Simulation summary

Crystal, System, Method, Remark, ΔE_inc (negative if favourable) [eV]
"unpassivated, adsorbate-free Si(001) surface, 2×1", "reaction Al (adatom) + Si (top layer) → Al (top layer) + Si (adatom) (incorporation of an adatom), 2.36 nm² surface cell", HSE06-D3(BJ)//r2SCAN+rVV10, not checked against measurements, -0.12
clean AlN(10-10), "reaction Ge (adatom) + Al (top layer) → Ge (top layer) + Al (adatom) (incorporation of an adatom), 1.23 nm² cell", ωB97M-V//r2SCAN+rVV10, not checked against measurements, 1.07
"unpassivated, adsorbate-free Si(001) surface, 2×1", "reaction Ge (adatom) + Si (top layer) → Ge (top layer) + Si (adatom) (incorporation of an adatom), 2.36 nm² surface cell", rev-vdW-DF2//r2SCAN+rVV10, not checked against measurements, 0.05
clean Si(001)-2×1, "reaction C (adatom) + Si (top layer) → C (top layer) + Si (adatom) (incorporation of an adatom), 2.36 nm² cell", HSE06-D3(BJ)//r2SCAN+rVV10, not checked against measurements, -0.66
"unpassivated, adsorbate-free Ge(001) surface, 2×1", "reaction Sb (adatom) + Ge (top layer) → Sb (top layer) + Ge (adatom) (incorporation of an adatom), 2.56 nm² surface cell", rev-vdW-DF2//r2SCAN+rVV10, not checked against measurements, -0.30
clean GaN(11-20), "reaction Zn (adatom) + Ga (top layer) → Zn (top layer) + Ga (adatom) (incorporation of an adatom), 1.14 nm² cell", r2SCAN+rVV10, not checked against measurements, 0.30
"unpassivated, adsorbate-free Ge(001) surface, 2×1", "reaction Pb (adatom) + Ge (top layer) → Pb (top layer) + Ge (adatom) (incorporation of an adatom), 2.56 nm² surface cell", RPBE//r2SCAN+rVV10, not checked against measurements, 0.22
clean (101̄0) face of GaN, "reaction Si (adatom) + Ga (top layer) → Si (top layer) + Ga (adatom) (incorporation of an adatom), 1.32 nm² surface cell", HSE06-D3(BJ)//r2SCAN+rVV10, not checked against measurements, -1.62
clean Si(001)-(2×1) with a top layer of As, "reaction Al (adatom) + As (top layer) → Al (top layer) + As (adatom) (incorporation of an adatom), 2.36 nm² surface cell", rev-vdW-DF2//r2SCAN+rVV10, not checked against measurements, 0.16
clean Si(001)-(2×1) with a top layer of As, "reaction C (adatom) + As (top layer) → C (top layer) + As (adatom) (incorporation of an adatom), 2.36 nm² surface cell", r2SCAN+rVV10, not checked against measurements, -0.79
clean Si(001)-(2×1) with a top layer of Sb, "reaction S (adatom) + Sb (top layer) → S (top layer) + Sb (adatom) (incorporation of an adatom), 2.36 nm² surface cell", r2SCAN+rVV10, not checked against measurements, 0.21
"clean Si(001)-2×1, strained by +3.0% in its plane", "reaction Ga (adatom) + Si (top layer) → Ga (top layer) + Si (adatom) (incorporation of an adatom), 2.51 nm² cell", r2SCAN+rVV10, not checked against measurements; a bare dimer is flat rather than buckled in some state; includes a rearrangement of the surface; on this stretched face a flat dimer may be lower, -0.08